First-principles data

HfZr3O8 (P-4m2), (001)-plane biaxial strain: -3%
functional: GGA-PBEsol
theoretical E_g^dir: 4.308 eV